Calculations on beta-palladium dichloride with RPBE//rev-vdW-DF2 (remark: not checked against measurements; counts from a falsely ferromagnetic state of an element; has imaginary modes) yield a Δ_fH at T = 298 K, harmonic, referenced to Pd(s) + Cl2(g) at p(Cl2) = 1 bar of -0.421 eV/atom.

With HISS, we obtain for a regular Si-O bond near the interface of amorphous HfO2 on amorphous SiO2 (1.3 Å into the amorphous SiO2 from interface 1, total charge 0, reaction: Si-O + H2 → Si-H + H-O) (remark: one path at one site in one model; not checked against measurements) an initial-state energy relative to the isolated neutral site and gas-phase H2 of 0.07 eV and a relative energy of the transition state (zero: separated neutral site and H2 gas molecule) of 4.22 eV.

With r2SCAN on r2SCAN+rVV10 geometries, we obtain for a surface O atom (bonded to 2 Hf, and to Zr of the adsorbate; 0.6 Å below the adsorbate-free surface's top heavy atom) beside the adsorbed product of the step O-H* + ZrCl4 → O-ZrCl3* + HCl on OH-terminated m-HfO2(-111) (terminal OH: 2.3 nm⁻², bridging OH: 2.3 nm⁻²) (0.76 nm⁻² coverage) (remark: the product may have lower forms) a Bader effective charge of oxygen in the ground state of -1.27 e and a final-state Bader charge of O, including the core-hole charge of -0.79 e.

With ωB97X-D3(BJ), we obtain for gaseous SiOFBr (name: bromofluorooxosilicon) a Si partial atomic charge (Hirshfeld) of 0.60 e, an O partial atomic charge (Hirshfeld) of -0.45 e, a F partial atomic charge (Hirshfeld) of -0.16 e and a Br partial atomic charge (Hirshfeld) of 0.01 e.